DFT results

WNbSSe<sub>3</sub> (P3m1) by r2SCAN+rVV10 → average DOS within approximately ±0.2 eV of the Fermi level 0.501 states/eV per atom
Al<sub>2</sub>Ga<sub>3</sub>P<sub>2</sub>Sb<sub>3</sub> (R3m) by DFT (r2SCAN) (remark: without LO-TO splitting) → ω<sub>max</sub>(Γ) 424 cm-1
CdPdYGe<sub>2</sub> (I-4m2) by r2SCAN+SOC → average DOS within approximately ±0.2 eV of the Fermi level 0.213 states/eV per atom
AlZn<sub>2</sub>Sr<sub>2</sub> (Immm) by DFT (r2SCAN) → average volume per atom 26.5 Å³/atom
In<sub>3</sub>Sc<sub>2</sub>Mg (P2/m) by DFT (LDA) → average DOS within approximately ±0.4 eV of the Fermi level 0.652 states/eV per atom
NiCu (Pmmn) by AM05 → total magnetic moment per atom 0.13 μB per atom
CaIr2O6 (P-31m), on the lattice of BaIr2O6 by MS-B86bl → total magnetic moment per atom 0.23 μB per atom
CuAuCaSr (Amm2) by DFT (PBEsol) → lowest optical-branch frequency at the BZ center (negative for an imaginary mode) 88.22 cm-1, λ<sub>ep</sub> 0.251, electron mean free path λ (300 K) 11.72 nm
Na2HgSe2 (I4/mmm), +1.6% biaxial strain in the (001) plane, other dimensions held by PET-OMat-S (machine-learned potential) → strain-induced change in total energy 2.052 meV/atom, half-trace of the in-plane stress tensor (compression negative) 0.650 GPa
Al<sub>2</sub>InAs<sub>3</sub> (I-4m2) by DFT (PBEsol) → θ<sub>D</sub> from elastic constants 317.5 K
La<sub>2</sub>SbTe (R-3m) by DFT (r2SCAN) (remark: without LO-TO splitting) → ω<sub>max</sub>(Γ) 146 cm-1
MgAg2SnS4 (P-42m) by r2SCANh → computed direct gap E<sub>g</sub>,dir 1.544 eV
WRu4Al3 (I4/mmm) by hybrid DFT (HSE06) → average DOS within approximately ±0.2 eV of the Fermi level 0.203 states/eV per atom
SnZn<sub>4</sub>Se<sub>5</sub> (I4/mmm) by MACE-MPA-0 (machine-learned potential) → E<sub>form</sub> -0.39 eV per atom
Bi<sub>2</sub>NbTa (Pmm2), under biaxial strain of -2% in the (010) plane by DFT (r2SCAN) → average volume per atom 22.6 Å³/atom
PbHf<sub>4</sub>SiAs<sub>6</sub> (I-42m) by DFT (r2SCAN) → lowest optical-branch frequency at the BZ center (negative for an imaginary mode) 57.93 cm-1